LuRhIn₅ in #123
functional: LDA+U+SOC
electronic DOS in a window of about ±0.2 eV centered on the Fermi energy: 0.325 states/eV per atom